Calculated properties

Crystal	Space group	Case	Method	Average DOS within approximately ±0.4 eV of the Fermi level [states/eV per atom]
TaW4Mo	P-3m1	-	PBEsol	0.442
Rh1 Ta2 V3	P6₃/mmc, #194	-	HSE06	0.644
4H-Ag	P63/mmc	Mg substituting for Ag (site 1 of 2), 1 in 48	HSE06	0.232
CdI2-type HfTe₂	-	-	rVV10	0.284